DFT results

AgNa₅Te₃ [P3m1, no. 156] by r²SCAN+rVV10 -> formation energy -0.92 eV per atom
Cu₂La₂I [P6̄m2, no. 187] by phonons alone in PBEsol, at 300 K -> mean free path of electrons at 300 K 2.8 nm
scheelite NbLaO₄ by PBE0 -> magnetic moment 0.00 μB per atom
SrZnSnSe4 [I222] by r2SCAN meta-GGA -> magnetic moment 0.00 μB per atom
PbSb₂S₄ [R3̄m, no. 166] by r2SCAN meta-GGA -> electronic permittivity 13.66, lowest optical vibration 30 cm⁻¹, highest vibration at Γ, with the longitudinal shift 270 cm⁻¹
RhOsTh₃Sb₃ [P3m1, no. 156] by r2SCAN meta-GGA -> theoretical band gap 0.08 eV
Hg₄H₂ClF₂ [P1̄, no. 2] by r²SCAN+rVV10 -> width of the clear window above the lowest plasmon 0.95 eV, width of the hyperbolic range of photon energy 3.92 eV, chroma C* 2, lightness L* 72, redness a* 0.00, yellowness b* -2
NaBeF3 [Cc] by r²SCAN+rVV10 -> static dielectric constant 4.6
WLi₄O₅ [P1̄, no. 2] by a learned potential, at 300 K with vibrations, on a structure that the potential relaxed and DFT didn't -> volume at 300 K with vibrations by a learned potential 9.01 Å³ per atom
Sb₂PoTe₂ [P3̄m1, no. 164] by r²SCAN+D4 -> volume 34.5 Å³ per atom
CrRb₂Se₂ [Immm, no. 71] by r²SCAN+rVV10 -> density 4.21 g/cm³, energy above competing phases -8 meV/atom, cohesive energy 3.27 eV/atom
Cs2AsCl5 [I4mm] by r²SCAN+rVV10 -> largest coupling of a longitudinal thickness vibration 0.3 %, largest longitudinal piezoelectric strain coefficient 3.5 pC/N, largest longitudinal piezoelectric stress coefficient 0.07 C/m², largest transverse coefficient e31,f of a clamped film 0.08 C/m², largest longitudinal piezoelectric voltage coefficient 63.0 mV m/N, largest harvesting figure e31,f²/ε 0.1 GPa